First-principles data

Q: What does PET-OMat-S (machine-learned potential) give for Rh2YLaAs2 (Imm2) (1 + 1 superlattice)?
A: The bulk modulus B is 107 GPa.